{"formula": "formation of 2 N* from surface-bound N2 on the (111) facet of Ir with NH already adsorbed at an areal density of 3.9 nm⁻²", "case": "1.03 nm² of surface per periodic cell", "xc": "rev-vdW-DF2", "remark": "the barrier may be far too high, as the path may not begin at the reactant's lowest pose; counts from the reactant's rearranged layer; the top may be too high, as its layer is in a higher form than the reactant's; the search may have missed a lower arrangement of the layer", "length of the breaking N-N bond at the TS [angstrom]": 1.80, "ν_imag of the transition state (magnitude, slab frozen) [cm^-1]": 589, "transition-state net Bader charge of the adsorbate [e]": -1.10, "ZPE correction to E_a,fwd [eV]": -0.08}